Simulation summary

Crystal  Space group  System  Theory  Result
CaZrCu2  P4/mmm  -  BEEF-vdW  DOS within ~0.4 eV of EF 0.822 states/eV per atom
Sc4SbTeSeS  P2/m  -  HSE06  DOS within ~0.4 eV of EF 0.367 states/eV per atom; Hill shear modulus 50.34 GPa; E_VRH 125.4 GPa; highest Γ-point phonon frequency of the simulation cell 324.4 cm⁻¹; E_mix (ref. Sc4SbTeSe2 and Sc4SbTeS2, both P2/m) -9.343 meV atom⁻¹; polycrystalline Poisson's ratio ν (Hill average) 0.245
Fe2Pd9Bi  P4/mmm  substitutional gold on the palladium site (site 2 of 4), substituted fraction x = 1/18  PBEsol  DOS within ~0.4 eV of EF 0.883 states/eV per atom; electron spin polarization in an energy window around EF -46.70 %; net μ_spin per cell 17.64 Bohr magnetons; max. atomic spin moment ms 3.392 Bohr magnetons
FeCo5Ga2  I4/mmm  Li substituting for Ga, 1 in 8  PBEsol  DOS within ~0.4 eV of EF 0.839 states/eV per atom; electron spin polarization in an energy window around EF -50.51 %; net μ_spin per cell 36.74 Bohr magnetons; max. atomic spin moment ms 2.736 Bohr magnetons
Pd6Au3In2Sb  Immm  -  PBEsol  DOS within ~0.4 eV of EF 0.408 states/eV per atom
rock-salt TaC  Fm-3m  -  HSE06  DOS within ~0.4 eV of EF 0.244 states/eV per atom
Ni9Si2Sb  P4/mmm  -  rVV10  DOS within ~0.4 eV of EF 0.662 states/eV per atom; Hill shear modulus 84.74 GPa; E_VRH 221.1 GPa; elastic stiffness constant C11 280.6 GPa; elastic stiffness constant C12 141.2 GPa; elastic stiffness constant C13 145.3 GPa
CaPd4Ge2  P42/mnm  Au substituting for Pd, 1 in 16  MS0  DOS within ~0.4 eV of EF 0.445 states/eV per atom